Calculated properties

bare amorphous InGaZnO4, surface O atom (bonded to 2 Ga, and to Si of the adsorbate; 0.4 Å below the adsorbate-free surface's top heavy atom) beside reacted SiMe3Cl (split into C3H9Si (on O) and Cl (on Zn)), coverage 0.86 per nm²; r2SCAN+rVV10 (remark: one small patch, and a learned potential made the glass; other products may be lower); shortest O–Ga bond length: 1.92 Å; largest bond length d(O–Ga): 1.94 Å; O–Si bond length to the adsorbate: 1.70 Å